amorphous SiO2 with 4.1 OH per nm², reaction O-[C10H23Si]* + Hf(NMe2)4 → O-Hf(NMe2)3* + [C10H23Si]NMe2 (Hf(NMe2)4 = tetrakis(dimethylamido)hafnium) at a full inhibitor layer of (dimethylamino)dimethyl(octyl)silane (bound by SiMe2(nOct)(NMe2) + H* → SiC10H23* + C2H7N; 2.8 per nm²), less one molecule per cell,, 1.45 nm² cell
functional: ωB97M-V//r2SCAN+rVV10
remark: not checked against measurements; a higher saddle may lie on the way; an unconfirmed saddle; one patch of a glass that a learned potential made; the reference layer relaxed to a lower form; the slab has a lower form
apparent activation energy relative to the separated reactants: 1.43 eV
Ea from the adsorbed state: 2.42 eV

a-HfO2 (6.7 OH/nm²), octylphosphonic acid adsorbed, supercell area 2.39 nm², p_gas = 10 Pa
functional: transition-state theory on rev-vdW-DF2//r2SCAN+rVV10
remark: not checked against measurements; one patch of a glass that a learned potential made
log10 of the fractional coverage of physisorbed or chemisorbed intact molecules in equilibrium with the gas at 250 °C, not counting reactions: 0.0

(0001) surface of ruthenium with all fcc hollow sites occupied by hydrogen atoms, reaction MoF6 → MoF5* + F*, supercell area of 1.01 nm²
functional: r2SCAN+rVV10
remark: this method missed its lab check on barriers; a structure isn't fully relaxed; the saddle may be that of another motion
Ea from the adsorbed state: 1.41 eV

bare TiN(100) slab, reaction RuCpEt(CO)2 → Ru(C5H5)(CO)2* + Et* (RuCpEt(CO)2 = dicarbonyl(cyclopentadienyl)(ethyl)ruthenium) at a full inhibitor layer of butanethiol (bound by BuSH → C4H9S* + ½ H2; 5.6 per nm²), less one molecule per cell,, supercell area 1.78 nm², p_gas = 10 Pa
functional: transition-state theory on r2SCAN+rVV10
remark: not checked against measurements; from a constrained structure, not a true saddle; its electronic state is in doubt; the final products' energy is unknown; the inhibitors move aside, over an unknown barrier; the reference layer relaxed to a lower form; with estimated vibrations
log10 of the net rate per site in s⁻¹ at 150 °C, ignoring competing reactions: -40.9
log10 of the net rate per site in s⁻¹ at 250 °C, ignoring competing reactions: -33.2
log10 of the net rate per site in s⁻¹ at 350 °C, ignoring competing reactions: -27.9

clean (110) surface of tungsten, reaction HfCl4 → HfCl3* + Cl* at a full inhibitor layer of ethanol (bound by EtOH → C2H5O* + ½ H2; 6.7 per nm²), supercell area 1.48 nm², p_gas = 10 Pa
functional: transition-state theory on r2SCAN+rVV10
remark: not checked against measurements; an inhibitor lifts off the surface, over an unknown barrier; from a constrained structure, not a true saddle; includes a rearrangement of the surface; the inhibitors move aside, over an unknown barrier; the top may be a constrained point on the way into the layer; with estimated vibrations
log10(ν / s⁻¹) of the reaction out of the adsorbed state at 250 °C: 11.6

clean (111) surface of copper, reaction [C8H20NSi]* + Ru(EtCp)2 → EtCp* + [C8H20NSi]Ru(EtCp)* (Ru(EtCp)2 = bis(ethylcyclopentadienyl)ruthenium) at a full inhibitor layer of butyl(dimethylamino)dimethylsilane (bound by SiMe2(nBu)(NMe2) → SiC8H20N* + ½ H2; 1.3 per nm²), less one molecule per cell,, supercell area 1.48 nm², p_gas = 10 Pa
functional: transition-state theory on rev-vdW-DF2//r2SCAN+rVV10
remark: not checked against measurements; from a constrained structure, not a true saddle; with estimated vibrations
log10 of the forward rate constant from the adsorbed state (s⁻¹) at 250 °C: -29.5

amorphous Si3N4 with 4.3 NH2 and 4.3 NH per nm², tricarbonyl(1,3-cyclohexadiene)ruthenium adsorbed on a full inhibitor layer of acetic acid (bound by AcOH + NH2* → C2H3O2* + NH3; 4.3 per nm²), 1.16 nm² cell
functional: r2SCAN+rVV10
remark: one patch of a glass that a learned potential made; the slab has a lower form
d(H_mol···C_inh), shortest: 2.70 Å
height of the precursor's Ru relative to the undisturbed layer's topmost non-H atom: 1.4 Å
q_Bader of the adsorbed molecule: 0.00 e